Q: What does r²SCAN+SOC give for CaPd6Y (space group P-6m2, no. 187)?
A: The mean density of states in a window of roughly ±0.4 eV centred on EF is 0.673 states/eV per atom.

Task: estimate the HSEsol result for CuLa2Rh4Sn3 (space group P-4m2, no. 115).
Answer: mean density of states in a window of roughly ±0.4 eV centred on EF 0.461 states/eV per atom

Q: What does HSE06 give for boron substituting for carbon (next to 3 Hf, 1 Nb and 2 Ta) in C8Hf3NbTa4 (space group P2/m, no. 10) (substituted fraction x = 1/16)?
A: The mean density of states in a window of roughly ±0.4 eV centred on EF is 0.214 states/eV per atom.

Q: What does r²SCAN give for gallium substituting for platinum (10-fold site) in Al21Pt8 (space group I4_1/a, no. 88) (substituted fraction x = 1/16)?
A: The mean density of states in a window of roughly ±0.4 eV centred on EF is 0.206 states/eV per atom.

Q: What does r²SCAN+rVV10 give for ε-FeSi-type nickel monosilicide?
A: The mean density of states in a window of roughly ±0.4 eV centred on EF is 0.326 states/eV per atom.

Task: estimate the r²SCAN result for a neutral bismuth self-interstitial in Bi4SbSc5 (space group Immm, no. 71) (30-atom host supercell).
Answer: mean density of states in a window of roughly ±0.4 eV centred on EF 0.247 states/eV per atom

Task: estimate the PBEsol result for cadmium substituting for indium in In2MgRh3 (space group P4/mmm, no. 123) (substituted fraction x = 1/8).
Answer: mean density of states in a window of roughly ±0.4 eV centred on EF 0.330 states/eV per atom

Q: What does rMS-RPBEl give for platinum substituting for nickel in Ni4YZn8 (space group C2/m, no. 12) (substituted fraction x = 1/8)?
A: The mean density of states in a window of roughly ±0.4 eV centred on EF is 0.488 states/eV per atom.

Q: What does PBEsol give for scandium substituting for copper in distrontium cuprate (Sr2CuO3) (space group Immm, no. 71) (substituted fraction x = 1/5) (remark: doubtful: the average over energy may be far from the value at the Fermi level itself, and can even change the other way)?
A: The mean density of states in a window of roughly ±0.4 eV centred on EF is 0.211 states/eV per atom.

Task: estimate the LDA result for the neutral hydrogen interstitial in C2GeSi4 (space group Cm, no. 8) (42-atom host supercell).
Answer: mean density of states in a window of roughly ±0.4 eV centred on EF 0.140 states/eV per atom

Task: estimate the rev-vdW-DF2 result for Te6AsP7 (space group Pm).
Answer: mean density of states in a window of roughly ±0.4 eV centred on EF 0.253 states/eV per atom and alloy formation enthalpy from the R-3m parent compounds Te3As4 and Te3P4 -7.563 meV/atom

Task: estimate the optB88-vdW result for Zn substituting for Pd (4-fold site) in La2Pd3IrSn4 (space group C222) (1 in 9).
Answer: mean density of states in a window of roughly ±0.4 eV centred on EF 0.577 states/eV per atom

Task: estimate the HSE06 result for neutral silicon on the germanium site (site 5 of 7) in C4Ge7Si (space group P3m1, no. 156) (36-atom host supercell).
Answer: mean density of states in a window of roughly ±0.4 eV centred on EF 0.141 states/eV per atom

Q: What does SCAN give for A15 SnV3?
A: The mean density of states in a window of roughly ±0.4 eV centred on EF is 1.244 states/eV per atom.

Q: What does PBEsol give for CTiV (space group I4_1md, no. 109)?
A: The mean density of states in a window of roughly ±0.4 eV centred on EF is 0.725 states/eV per atom.

Task: estimate the HSE12s result for neutral titanium on the strontium site (site 2 of 2) in NbO9Sr3Ti2 (space group P-3m1, no. 164) (30-atom host supercell).
Answer: mean density of states in a window of roughly ±0.4 eV centred on EF 0.188 states/eV per atom

Task: estimate the PBEsol result for silicon substituting for nitrogen in GaInNSb (space group Pmn2_1, no. 31) (substituted fraction x = 1/8).
Answer: mean density of states in a window of roughly ±0.4 eV centred on EF 0.135 states/eV per atom

Q: What does r²SCAN+rVV10 give for NbSn2 (space group I4/mcm)?
A: The mean density of states in a window of roughly ±0.4 eV centred on EF is 0.550 states/eV per atom.

Task: estimate the OFR2 result for Mg3Y3PtCuAl (space group P3).
Answer: mean density of states in a window of roughly ±0.4 eV centred on EF 0.696 states/eV per atom

Task: estimate the r²SCAN+D3(BJ)-ATM result for neutral palladium on the molybdenum site in MoPd5 (space group Cmmm, no. 65) (36-atom host supercell).
Answer: mean density of states in a window of roughly ±0.4 eV centred on EF 0.885 states/eV per atom

Q: What does PBEsol give for GaGe2Ni8SiSr4 (space group Pm, no. 6)?
A: The mean density of states in a window of roughly ±0.4 eV centred on EF is 0.473 states/eV per atom and the alloy formation enthalpy from the P21/m parent compounds Sr2Ni4GaGe and Sr2Ni4SiGe is -0.539 meV/atom.

Q: What does HSE06 give for indium substituting for tin (6-fold site) in CaSn2 (space group R-3m, no. 166) (dopant: In, 25%)?
A: The mean density of states in a window of roughly ±0.4 eV centred on EF is 0.307 states/eV per atom.

Q: What does BEEF-vdW give for Ir2AuZn3 (space group Cmmm)?
A: The mean density of states in a window of roughly ±0.4 eV centred on EF is 0.232 states/eV per atom.

Q: What does PBEsol give for platinum substituting for manganese (4-fold site) in Mn7O12Y (space group Im-3, no. 204) (substituted fraction x = 1/14) (remark: not the ground state)?
A: The mean density of states in a window of roughly ±0.4 eV centred on EF is 0.422 states/eV per atom, the DOS spin polarization near EF is -14.01 %, the net spin magnetic moment per cell is 49.47 Bohr magnetons and the highest spin magnetic moment among all atomic sites is 3.455 Bohr magnetons.